{"formula": "Pd2S3", "sg": "Pmmn, no. 59", "case": "2D form, number of layers: 1", "xc": "DFT (r2SCAN)", "conduction band minimum below the vacuum level [eV]": 4.57}
{"formula": "PbGe2Br6", "sg": "C2/m", "case": "sheet, 3 layers", "xc": "rVV10", "conduction band minimum below the vacuum level [eV]": 4.55}
{"formula": "Co2Al3", "sg": "I4/mmm, no. 139", "xc": "DFT (r2SCAN)", "lowest zone-center optical phonon frequency (negative if imaginary) [cm⁻¹]": 181.4}
{"formula": "Ga3Al2N4P", "sg": "Cm, no. 8", "case": "point defect Mg_Al (site 1 of 2), 1 out of 6", "xc": "hybrid DFT (HSE06)", "computed highest occupied to lowest unoccupied eigenvalue gap [eV]": 0.000}